Simulation summary

1. GeInMg2Sr (space group No. 107): r2SCAN meta-GGA (remark: metallic, and in good metals electrons carry most of the heat) electronic contribution to the thermal conductivity at 300 K (Wiedemann–Franz law) 44 W/mK, B/G 1.31, compressional wave velocity 4.64 km/s, transverse sound velocity 2.86 km/s, average acoustic velocity 3.15 km/s, Debye temperature TD 319 K, minimum lattice thermal conductivity 0.66 W/mK
2. Ac2K3PuS6 (space group No. 12): r²SCAN+rVV10 average QTAIM atomic volume of K 21.6 Å3, average QTAIM atomic volume of Ac 25.0 Å3, average QTAIM atomic volume of Pu 21.2 Å3, average QTAIM atomic volume of S 36.2 Å3
3. Ca2FeIr3Ga4 (space group P-4m2): r2SCAN meta-GGA calculated band gap with SOC 0.00 eV
4. AgNiPd2 (space group No. 123): r2SCAN meta-GGA log-log slope of magnetic moment versus volume 0.50, incompressibility K 156 GPa
5. ordered Mg0.5Zn0.5Al2 (space group No. 36): r2SCAN meta-GGA electric field gradient Vzz at Mg -0.18 ×10²¹ V/m², magnesium electric field gradient (EFG) asymmetry parameter 0.68, size of the Mg NMR quadrupolar coupling CQ 0.853 MHz, maximum magnesium nuclear quadrupole resonance (NQR) frequency 0.238 MHz
6. SnSO4 (space group P-1): r²SCAN+rVV10 shear modulus μ 14.4 GPa, E 37.0 GPa, Poisson's ratio (μ) 0.28, density 4.24 g/cm3, incompressibility K 26.6 GPa, universal anisotropy factor AU 4.6 [measured: SnSO4 (Pnma): density = 4.15 g/cm³]
7. Rb2NaCmBr6 (space group No. 225): r²SCAN+rVV10 energy above hull (E_hull) 52 meV atom⁻¹, E_coh 3.56 eV/atom, density 4.29 g/cm3, total magnetic moment 7 μB per formula unit, formation enthalpy with spin-orbit coupling -1.965 eV/atom
8. W2Co3Si (space group P63/mmc): r2SCAN meta-GGA W 5d partial density of states at the Fermi level per eV per W atom 1.01, Co 3d partial density of states at the Fermi level per eV per Co atom 0.92, Si 3p partial density of states at the Fermi level per eV per Si atom 0.11
9. PS4Sm (space group No. 142): r2SCAN meta-GGA (remark: 4f levels left out) energy above hull (E_hull) 0.0 meV atom⁻¹, density 3.62 g/cm3
10. AlB3Ni6 (space group No. 36): r2SCAN meta-GGA optical dielectric constant (real part, 633 nm) -0.91, imaginary part of the dielectric function at 633 nm 18
11. As2RhSr (space group No. 63): r2SCAN meta-GGA bare Drude plasma energy 4.07 eV, smallest eigenvalue of the unscreened plasma frequency tensor 2.32 eV, lowest plasmon excitation energy 15.12 eV, solar absorptivity of the opaque material 45 %, visible light transmittance of a 10 nm film 36 %, width of the hyperbolic frequency range 0.00 eV
12. Zn2CrN3 (space group Cmc21): r2SCAN meta-GGA average QTAIM atomic volume of Zn 10.4 Å3, average QTAIM atomic volume of Cr 8.0 Å3, average QTAIM atomic volume of N 13.0 Å3